Simulation summary

| crystal | space group | case | functional | remark | result |
|---|---|---|---|---|---|
| Y8CTe3S3 | R-3m | neutral vacant yttrium site (5-fold site), 30-atom cell, from the pure elements | HSE06 | doubtful: it includes the strain energy of another functional's geometry | formation energy 1.96 eV |
| BaIrRhGa5 | C2/m | - | BLYP | doubtful: it includes the strain energy of another functional's geometry | E_form -0.48 eV atom⁻¹ |
| Ti3ZnAl2 | P4/mmm | (110) surface, 7.9 Å film | r2SCAN | - | DOS within ~0.2 eV of EF 1.100 states/eV per atom |
| ZrTi4S10 | P-3m1 | - | BEEF-vdW | - | calculated HOMO-LUMO gap 0.151 eV |
| cubic KTaO3 | - | tin replacing tantalum, 1 in 8 | r2SCAN | - | a-axis length 4.003 Å; average distance from the dopant site to its 6 nearest neighbors 2.056 Å; change in cell volume per atom 0.929 % |
| Zr6FeGa2 | P-62m | - | r2SCAN | - | cell volume per atom 19.8 Å^3/atom |
| rhombohedral BaBiO3 (11-20) surface | - | 9.3 Å film | r2SCAN | - | ionization potential (IP) 5.22 eV |
| SrCu2O3 | Cmmm | - | r2SCAN+D3(BJ) | - | DOS within ~0.4 eV of EF 0.298 states/eV per atom |
| MgHg3Te4 | Pmn2_1 | neutral vacant tellurium site (site 3 of 3), 32-atom cell | r2SCAN | - | mean outward relaxation of the nearest neighbours around the defect -0.144 Å; maximum host-atom displacement 1.951 Å |
| NbMoS3Se | - | freestanding sheet | mTASK | doubtful | electron work function 5.77 eV |
| Rh2Pt7 | P-31m | neutral Rh vacancy, 27-atom cell, Rh-rich | PBEsol | - | formation energy 1.18 eV |
| CoNi2InSb | P-6m2 | (11-20) surface, 4.1 Å film | optB88-vdW | - | surface formation energy 1.23 J m-2 |